When the (010) surface of Sr₁₆Cu₈O₂₃ (#2) (top layer O (out of SrO), then Cu, Sr (out of SrO), O (out of SrO), O, Sr, O, Sr (out of SrO) and Cu) is calculated with r2SCAN, the surface energy σ is 1.28 J m-2.
When the (101) surface of ZrSnS₃ (#62) (top layer Sn, then S and S) is calculated with r2SCAN+rVV10, the surface energy σ is 0.29 J m-2.
We ran r2SCAN+U on the (101̄0) surface of FePtSbO₆ (#163) (top layer PtO₂ (out of PtSbO₄), then SbO₂ (out of PtSbO₄) and Fe₂O₄) and found that its surface energy σ is 1.85 J m-2.
We ran r2SCAN+rVV10 on the (101̄4) surface of TlSbTe₂ (#166) (top layer Te, then TlSb) and found that its surface energy σ is 0.32 J m-2.